{"formula": "amorphous ternary oxide containing indium and gallium in a mole ratio of 2 to 1", "case": "O atom (bonded to 4 In; 2.94 Å from the defect) at an O vacancy holding two H (charge 0; as two H on metals; the missing O was bonded to 4 In; nearest metals In at 2.1 Å, In at 2.2 Å, In at 2.6 Å, In at 2.6 Å and In at 3.5 Å)", "xc": "HSE06 on r²SCAN geometries", "remark": "such values missed their lab check; a learned potential made the glass", "¹⁷O C_Q [MHz]": -1.58}